First-principles data

crystal  space group  method  remark  energy of mixing ΔE_mix (reference states: WSe2 and WS2, both in space group P63/mmc) [meV atom⁻¹]
ordered WSe0.25S1.75  No. 8  HSE06+D3(BJ)  doubtful: it includes the strain energy of another functional's geometry  2.774